formula, symmetry, system, method, remark, surface energy [J/m²]
(110)-oriented Au₂Pd₂V surface, I4/mmm, 7.8 Å film, r2SCAN+SOC, -, 1.57
SrPd2Sb2, P4/nmm, "(100) surface, 6.9 Å film", optB88-vdW, doubtful: it includes the strain energy of another functional's geometry, 0.77